We ran DFT-HSE06 on Sc on Al's site in α-Al2O3 in R-3c (charge +1, spin 1/2, about C1 symmetry, nucleus: Al with 5 O at 1.78 to 1.97 Å, 2.4 Å from the atom with the most spin) and found that its quadrupole coupling eQVzz/h of ²⁷Al is 6.29 MHz, its field-gradient asymmetry η is 0.53, its net spin on the atom (in its Voronoi cell) is 0.001 electrons, its net s spin on the atom (in its PAW sphere) is -0.001 electrons, its net p spin on the atom (in its PAW sphere) is -0.002 electrons and its net d spin on the atom (in its PAW sphere) is 0.001 electrons.

We ran TASK on r²SCAN geometries on diamond-structure Ge (Fd-3m) in which O replaces 0.781% of the atoms (N_O = 3.4×10²⁰ cm⁻³) (periodic array of neutral dopants, at the undoped r2SCAN lattice, site symmetry mm2, no spin-orbit coupling, conduction band edge taken at L) (remark: not checked against measurements; another form is close in energy, and other methods may prefer it; its carriers are neither clearly free nor bound; the valence band edge is ill-defined) and found that its shift on doping of the fourth-lowest level into which the valence band edge splits is 0.409 eV and its spectral weight of the fourth-lowest level into which the valence band edge splits is 13 %.

We ran r²SCAN+rVV10 on the short-circuited Cr(110)/Pca2_1-Hf0.5Zr0.5O2(001)/Cr(110) heterostructure (8 cation planes thick, ordered alloy, bcc Cr strained to fit the film, abrupt single-domain model, polarization counted from cubic fluorite, polarized from bottom to top, with one O moved from the film's outermost layer into the electrode at the top interface, one per 79 Å², neutral cell, planes counted from the interface that the polarization points away from) (remark: not checked against measurements; the electrode is strained by up to 5.4%) and found that its defect-induced band shift relative to the Fermi level in cation plane 1 is -0.01 eV, its defect-induced band shift relative to the Fermi level in cation plane 2 is -0.02 eV, its defect-induced band shift relative to the Fermi level in cation plane 3 is -0.03 eV, its defect-induced band shift relative to the Fermi level in cation plane 4 is -0.04 eV, its defect-induced band shift relative to the Fermi level in cation plane 5 is -0.05 eV and its defect-induced band shift relative to the Fermi level in cation plane 6 is -0.07 eV.

When a Zn atom (bonded to 4 O; 3.85 Å from the defect) at an O vacancy holding two H (charge 0; as two H on metals; the missing O was bonded to 2 In and 2 Zn; nearest metals Zn at 1.9 Å, In at 2.4 Å, Zn at 2.6 Å, In at 2.8 Å and Zn at 3.0 Å) in In-Zn-O in the amorphous phase (In:Zn at. ratio 1:2) is calculated with HSE06 on r²SCAN geometries (remark: such values missed their lab check; a learned potential made the glass), the quadrupole coupling C_Q of ⁶⁷Zn is 28.1 MHz.

We ran RPBE//rev-vdW-DF2 on HCl* → Cl* + H* on Si-terminated NbSi2(10-12) with 9.1 Cl/nm² preadsorbed (A = 1.53 nm²) (remark: not checked against measurements; the surface itself rearranges; the layer rearranges into a lower form than its reference; the layer rearranges into a higher form than its reference, and a lower one may exist; the layer has a lower arrangement that the search missed; the search may have missed a lower arrangement of the layer; may include a further rebuilding of the surface) and found that its reaction energy (each species adsorbed separately) is -0.91 eV.

When a nearest-neighbor Nb_Hf–Si_Hf pair in monoclinic hafnium dioxide (charge -1, spin 1, about C1 symmetry, nucleus: O with 2 Hf at 2.01 to 2.07 Å and 1 Nb at 2.15 Å, 2.15 Å from the atom with the most spin) is calculated with DD-PBE0 on HSE06 geometries, the isotropic ¹⁷O hyperfine coupling a is 2.16 MHz, the axial ¹⁷O hyperfine coupling b (A∥ = a + 2b) is -1.90 MHz, the quadrupole coupling eQVzz/h of ¹⁷O is -1.61 MHz and the net spin on the atom (in its Voronoi cell) is 0.071 electrons.

We ran rev-vdW-DF2 on SnSSe/ZrS2 heterobilayer (top/bottom) in AbC/AcB stacking, upper layer S-Sn-Se bottom to top (atomic planes listed from the bottom, A/B/C for anions, layers strained to share one in-plane unit cell) (remark: not checked against measurements) and found that its valence band maximum relative to the vacuum above is -6.017 eV and its conduction band minimum relative to the vacuum above is -5.260 eV.

We ran r²SCAN with half a core hole on an O atom (of a hydroxyl; neighbours Ga at 1.83 Å (which has 4 O), In at 2.18 Å (5 O); H at 0.986 Å; 0.99 Å from the defect) at interstitial H (charge +1; as a hydroxyl; nearest metals Ga at 2.3 Å, Ga at 2.5 Å, Zn at 2.6 Å, In at 2.7 Å and Zn at 3.2 Å) in amorphous In-Ga-Zn-O (In:Ga:Zn = 2:2:1) (remark: such values missed their lab check; a learned potential made the glass) and found that its shift of the onset of the O K-edge absorption (relative to the same atom without the defect) is 1.17 eV and its shift of the centroid of the O K-edge absorption (relative to the same atom without the defect) is 1.16 eV.

We ran ωB97M-V/SMD//B3LYP-D4 on H3O⁺-assisted hydrolysis of SiF3–OSiH3 (a cluster mimicking SiO2) at the Si–O bond in water (without additional explicit water molecules, etchant 1 mol L⁻¹, associative route) (remark: this method missed its lab check; a structure keeps a stray imaginary mode; with so few waters the separated reactants lie too high, so the etchant seems too reactive) and found that its electronic energy of the reactant complex relative to the separated reactants is -8.4 kJ/mol.

When oxygen vacancy in amorphous gallium–zinc oxide (Ga:Zn atomic ratio 1:5) (model 7 (150 atoms/cell)) is calculated with r²SCAN + transition-state theory (remark: a learned potential made the glass; not checked against measurements; corrected for the glass's own relaxation), the activation energy of the defect's diffusivity (charge +2, 100 to 400 °C) is 1.49 eV and the log10 of the diffusivity's Arrhenius prefactor in cm²/s (charge +2, 100 to 400 °C) is -1.2.

We ran PBEsol on r²SCAN geometries on Rh migration by the vacancy mechanism in NiSi in Pnma (on Ni's site, paired with a vacancy of Ni, axes b < a < c) (remark: not checked against measurements; activation energies built on it missed their lab check) and found that its migration barrier (along [010]) is 2.50 eV, its upper bound on the migration barrier (in all three dimensions) is 2.74 eV and its top of the highest hop in which the guest moves (above the lowest guest-vacancy pair) is 2.47 eV.

When a primary knock-on arsenic atom in AlAs (aluminum arsenide) in F-43m, No. 216 (struck atom bonded to 4 Al, 18.8 eV transferred, single event, 144 atoms per cell, 0 K, initial momentum along [0.32 -0.48 1], 26° off the direction to a bonded atom, Al lying 2.2 Å downrange at a lateral offset of 1.1 Å) is calculated with r²SCAN molecular dynamics, the potential energy over the perfect crystal's (at 676.29 fs) is 9.55 eV and the potential energy over the perfect crystal's (at 1012.3 fs) is 8.87 eV.

We ran ωB97M-V//ωB97X-D3(BJ) on the gas-phase protolysis TiCpCl3 + HBr → TiCpBrCl2 + HCl (remark: this method missed its lab check on activation energies) and found that its activation enthalpy at 298 K (from separated reactants, singlet path) is 57.0 kJ/mol.

When a nearest-neighbor As_Si–F_C pair in 4H-silicon carbide (4H polytype, charge 0, on the Si site with 4 C at 1.89 to 1.90 Å and the C site with 4 Si at 1.89 Å, atom: C with 3 Si at 1.86 to 1.90 Å and 1 As at 2.00 Å, 2.0 Å from the defect) is calculated with r²SCAN ΔSCF (remark: such values missed their lab check), the core-level C 1s binding-energy shift (relative to the same site in the perfect crystal) is 0.22 eV, the core-level C 1s binding-energy shift (relative to the mean over C's sites in the perfect crystal) is 0.24 eV, the initial-state part of the C 1s shift (relative to the same site in the perfect crystal) is 0.49 eV and the final-state (screening) part of the C 1s shift (relative to the same site in the perfect crystal) is -0.27 eV.

When an O atom (bonded to 2 In and 2 Ga at 1.88 to 2.32 Å) in amorphous In-Ga oxide (In:Ga = 1:5) (defect-free, quenched sample 8) is calculated with LAK on r²SCAN geometries (remark: such values missed their lab check; a learned potential made the glass), the quadrupole coupling C_Q of ¹⁷O is 1.82 MHz.

When a single Al adatom on bare β-Si3N4(0001) is calculated with r²SCAN+rVV10 (remark: this method missed its lab check on metal adatoms; it lies within the top layers, so is no ordinary adatom; the surface is metastable, as it has a lower form), the adsorption energy from the free atom (negative if bound) is -5.184 eV.

We ran r²SCAN+rVV10 on rev-vdW-DF2 geometries on an ordered monolayer of the phosphonic acid C8H19O3P (R-PO(OH)2 → RPO3H* + H*, R = octyl, H* on a surface anion) on bare rutile GeO2(110) (2.8 molecules per nm², 1 per cell) (remark: not checked against measurements; sensitive to the slab's thickness) and found that its reaction energy per molecule (from the uncoated surface and the gas, negative if favourable) is -4.01 eV.

When the band of the symmetric C-H stretch of CH2 bonded to C and Si (one mode per cell) at the reacting site after the step O-H* + O-Si(nPr)Cl2* → (O)2Si(nPr)Cl* + HCl (earlier: Si(nPr)Cl3 binds at O-H and loses Cl as HCl) on amorphous SiO2 with a surface OH density of 4.1 nm⁻² (simulation cell of 1.5 nm²) is calculated with r²SCAN+rVV10 (remark: such values missed their lab check in r2SCAN+rVV10; one small patch, and a learned potential made the glass; the product may have lower forms), the harmonic wavenumber is 3000 cm-1, the anharmonic wavenumber (Morse estimate) is 2870 cm-1 and the harmonic wavenumber with D in place of H is 2181 cm-1.

We ran r²SCAN + transition-state theory with a kT/h prefactor on a Si dangling bond (backed by two Si and one Ge, a centre of the Pb family) near the interface of Si0.5Ge0.5(001)/SiO2 interface with Si0.5Ge0.5 pseudomorphically strained to Si (0.9 Å into the Si0.5Ge0.5 from interface 1, total charge 0, reaction: Si-H → bare Si + H in a nearby bond) (remark: one path at one site in one model; more than one step, with one saddle converged; the same calculation in HSE06 missed its lab check) and found that its log10 of the zero-point-corrected forward rate per second (at 125 °C) is -17.7 and its log10 of the zero-point-corrected forward rate per second (at 400 °C) is -5.0.

We ran ωB97X-D3(BJ) on the gas-phase protolysis InClI2 + HI → InI3 + HCl and found that its reaction entropy at 298 K and 1 bar is -14.1 J/(mol K) and its zero-point contribution to the reaction enthalpy is 2.3 kJ/mol.

When the reaction AsH* → As* + H* (decomposition of an adsorbed fragment; the group's H moves to a surface Ge atom that is two bonds from its site) bridging the two atoms of one dimer (Ge and Ge) on otherwise clean Ge(001)-2×1 (2.56 nm² cell) is calculated with transition-state theory on r²SCAN+rVV10 (remark: this method missed its lab check on barriers), the log10 of the rate constant of crossing the barrier in s⁻¹ (300 °C) is 4.0, the log10 of the rate constant of crossing the barrier in s⁻¹ (400 °C) is 5.3 and the log10 of the rate constant of crossing the barrier in s⁻¹ (500 °C) is 6.3.

When interstitial Ir in amorphous La2O3 (charge +2, Fermi level at the gap centre, ⟨lowest-energy site⟩ averaged over the simulation cells) is calculated with PBEsol on r²SCAN geometries (remark: not checked against measurements; a learned potential made the glass; the glass settled further in some cells), the solution energy (against bulk Ir) is 1.72 eV and the solution energy (against a free Ir atom) is -6.65 eV.

We ran r²SCAN ΔSCF on r²SCAN+rVV10 geometries on an In atom (bonded to 3 C, and to O of the surface) of intact adsorbed InMe3 on MgO with a hydroxylated (111) face carrying bridging OH at an areal density of 13.1 nm⁻² (coverage = 1.09/nm2) (remark: not checked against measurements) and found that its core-level In 3d5/2 binding-energy shift (relative to In bonded to 3 C in gaseous InMe3) is -3.24 eV, its initial-state part of the In 3d5/2 shift (relative to In bonded to 3 C in gaseous InMe3) is -2.26 eV and its final-state (screening) part of the In 3d5/2 shift (relative to In bonded to 3 C in gaseous InMe3) is -0.98 eV.

When a bilayer of GaSe-type GaInSe2 (Se-Ga-In-Se from the bottom) on GaSe-type GaInSe2 (Se-In-Ga-Se from the bottom) in AbbA BaaB stacking (atomic planes listed from the bottom, A/B/C for anions and a/b/c for cations) is calculated with rev-vdW-DF2 (remark: not checked against measurements), the valence band maximum relative to the vacuum above is -5.899 eV and the conduction band minimum relative to the vacuum above is -4.913 eV.

We ran DFT-r2SCAN on an In atom (bonded to 6 O; 2.44 Å from the defect) at interstitial H (charge -1; as a hydroxyl; nearest metals In at 2.4 Å, In at 2.5 Å, In at 2.7 Å, In at 2.9 Å and In at 2.9 Å) in amorphous-phase In2O3 (remark: such values missed their lab check, which had only other elements; a learned potential made the glass; it may ionize in a larger cell; metals trap two of the electrons, and in HSE06 such forms are almost never as stable as charge +1; includes a lasting rearrangement of the glass) and found that its quadrupole coupling C_Q of ¹¹⁵In is 145 MHz and its field-gradient asymmetry η is 0.88.

When gaseous ZnHEt (name: ethylhydridozinc) is calculated with binary-encounter-Bethe (BEB) theory on G0W0 levels//ωB97X-D3(BJ) (remark: this method missed its lab check), the peak total electron-impact ionization cross section is 9.68 Å².

When a surface Si atom (bonded to Si and 2 Ge, and to C of the adsorbate; 0.5 Å below the adsorbate-free surface's top heavy atom) beside intact adsorbed RuCp2 on bare Si0.5Ge0.5(100), with buckled dimers (p(2×2)) (coverage 0.82 per nm²) is calculated with PBEsol ΔSCF on r²SCAN+rVV10 geometries (remark: its lab check passed, but had no case like this; one random arrangement of the alloy; partly dissociated, with a bond stretched by over 18%), the core-level Si 2p3/2 binding energy (from the vacuum level of the adsorbate-free surface, calibrated to one measured line) is 104.25 eV and the core-level Si 2p3/2 binding-energy shift (relative to the substrate's own line) is -0.05 eV.

When a nearest-neighbor Au_Si–Mn_i pair in diamond cubic silicon in Fd-3m, No. 227 (charge -1, spin 5/2, about C3v symmetry, nucleus: Si with 3 Si at 2.32 Å and 1 Au at 2.33 Å, 4.84 Å from the atom with the most spin) is calculated with PBEsol on HSE06 geometries (remark: not a gapped ground state in this method; sensitive to the k-mesh), the net spin on the atom (in its Voronoi cell) is 0.009 electrons.

We ran harmonic transition-state theory on optB88-vdW//rev-vdW-DF2 on H2* dissociation to 2 H* on Mo(110) + 2.3 PhEt/nm² (1.75 nm² cell, PhEt: ethylbenzene) (remark: the same calculation in rev-vdW-DF2 missed its lab check on clean surfaces' barriers; any barrier to entering the layer is left out) and found that its log10 of the reaction probability per collision from the gas (300 °C, if the layer doesn't block it) is 0.0.

We ran DFT-r2SCAN on substitutional Ru on Si sites at the (114)[1-10] symmetric tilt grain boundary of C11b-MoSi2 (most stable site, solute coverage of 1 atom per 0.81 nm²) (remark: may not be fully relaxed) and found that its shortest Ru-Si distance from the solute is 2.22 Å, its shortest Ru-Mo distance from the solute is 2.67 Å, its Bader charge of the Ru solute is -1.37 e, its Hirshfeld magnetic moment of the Ru solute is 0.00 μB and its Voronoi volume of the Ru solute is 13.0 Å³.

We ran DFT-HSE06 on a nearest-neighbor Si_Hf–H_i pair in HfZrO4 (HZO) in Pc, No. 7 (polar orthorhombic phase, Hf and Zr in alternate (001) planes, charge 0, spin 1/2, about C1 symmetry, nucleus: O with 1 H at 1.00 Å, 2 Zr at 2.17 to 2.29 Å and 1 Hf at 2.22 Å, 2.81 Å from the atom with the most spin) (remark: this charge is never the stable one) and found that its isotropic ¹⁷O hyperfine coupling a is -65.1 MHz, its axial ¹⁷O hyperfine coupling b (A∥ = a + 2b) is -15.3 MHz, its quadrupole coupling eQVzz/h of ¹⁷O is -5.46 MHz, its field-gradient asymmetry η is 0.25, its net spin on the atom (in its Voronoi cell) is 0.085 electrons and its net s spin on the atom (in its PAW sphere) is 0.008 electrons.

We ran harmonic transition-state theory on rev-vdW-DF2 on the elementary step NH3* → NH2* + H* on PF3-covered Rh(111) with 3.0 preadsorbed PF3 per nm² (A = 1.01 nm²) (remark: this method missed its lab check on clean surfaces' barriers) and found that its log10 of the forward rate constant in s⁻¹ (200 °C) is -1.0, its log10 of the forward rate constant in s⁻¹ (300 °C) is 1.3, its log10 of the forward rate constant in s⁻¹ (400 °C) is 3.0 and its log10 of the backward rate constant in s⁻¹ (300 °C, per site at unit coverages) is 2.9.